Calculated properties

Compound, Space group, System, Method, Remark, Result
Ba3Sr2Sb3, P63/mcm, -, GGA-PBEsol, -, density of states within about 0.4 eV of the Fermi energy 0.466 states/eV per atom
Fr2NiHF3, #42, -, HLE17, -, me* 3.50 m_e
La8Bi4SbTe3, #166, "neutral missing Bi atom (v_Bi) (site 2 of 2), supercell size: 32 atoms, reference: pure elements", MACE-MPA-0 (machine-learned potential), -, E_f 3.28 eV
Ga4Se3S, #8, -, r2SCAN+D4, -, harmonic average of the effective mass of holes over crystal directions 0.360 m_e
KCd2Zn2As3, R-3m, -, PET-MAD-S 1.6 (machine-learned potential), -, elastic constant C44 15.01 GPa; Poisson's ratio from the Hill-averaged bulk and shear moduli 0.278; polycrystalline longitudinal sound velocity 3.729 km/s; vt (polycrystal) 2.068 km/s; Debye temperature from elastic constants 236.2 K
LiInMn4Rh6, #139, -, PBEsol+DMFT, -, maximum long-time d-shell magnetic moment in the paramagnetic phase 3.790 Bohr magnetons; largest unscreened (instantaneous) d-shell local moment 3.926 Bohr magnetons
Mo2SSe2Te, Pmn21, "neutral Mo vacancy (next to 3 S and 3 Se), 24-atom cell, from the pure elements", r2SCAN+rVV10+SOC, -, E_f 5.39 eV
MoOCl4, #79, "Nb atom occupying a Mo lattice site (Nb_Mo), sublattice concentration 1/4", MGGAC, -, total spin moment ms of the cell 0.998 Bohr magnetons; maximum local spin moment 0.159 Bohr magnetons
ZrMoO5, #15, -, r²SCAN, -, mean atomic volume 16.5 Å³/atom
YMoN3(100), #40, film thickness 7.4 Å, TASK, -, electron affinity (EA) 1.87 eV
In3PAs2, #4, "Ge atom occupying an In lattice site (Ge_In) (site 2 of 3), sublattice concentration 1/12", LDA, -, calculated highest occupied to lowest unoccupied eigenvalue gap 0.000 eV
KAuTe2(100), #127, film thickness 4.0 Å, revTPSS, -, electron affinity (EA) 3.89 eV
rock-salt NbC, -, "Ba atom occupying a Nb lattice site (Ba_Nb), sublattice concentration 1/16", vdW-DF3-opt2, -, density of states within about 0.4 eV of the Fermi energy 0.375 states/eV per atom
MgPtIn, -, "slab cut parallel to the (110) plane, ca. 11 Å thick, outermost indium exchanged for lead", HISS+SOC, -, density of states within about 0.2 eV of the Fermi energy 0.390 states/eV per atom
ZrCuSn, P31m, "neutral Cu-on-Zr antisite, 27-atom cell, from the pure elements", GGA-PBEsol, -, E_f 1.42 eV
LiCrGe2O6(001), #15, film thickness 10.2 Å, r2SCAN+rVV10, -, magnetization M 0.30 μB/atom
rock-salt MgSe, Fm-3m, "S substituting for Se, 1 in 27", GGA-PBEsol, -, substitution energy -0.38 eV
TaW3Mo4(010), #71, film thickness 6.7 Å, r²SCAN, -, surface energy σ 3.31 J m-2
Ga4NP2Sb, P3m1, "(11-20) surface, 3.8 Å film", GGA-PBEsol, -, electron affinity (EA) 3.67 eV
NaAuCo2O4, #12, -, GGA-PBEsol, -, heat of formation -0.97 eV/atom
CoNi2Al2(001), #139, film thickness 7.2 Å, HISS, -, work function Φ 4.82 eV
Pt5Cu3, #1, "Zn atom occupying a Pt lattice site (Zn_Pt) (site 4 of 5), sublattice concentration 1/15", HSE06, -, density of states within about 0.4 eV of the Fermi energy 0.509 states/eV per atom
ZrReS4, -, "neutral Re on the Zr site (Re_Zr) in a sheet, supercell size: 36 atoms, reference: pure elements", r2SCAN+SOC, doubtful: it includes the strain energy of another functional's geometry, E_f 2.28 eV
Mg9Si5, #176, -, HSE06, -, heat of formation -0.13 eV/atom